1. Ni3Sn2Sb2 [C2/m], (001) surface, 15.1 Å film: r²SCAN workfunction 4.24 eV